Crystal & Symmetry & Method & Theoretical smallest valence-to-conduction band separation at the same k-point [eV] \\
\hline
arsenopyrite-type RhSb2 & - & HSE & 0.26 \\
SrSO3 & R3m & r2SCAN+rVV10 & 3.95 \\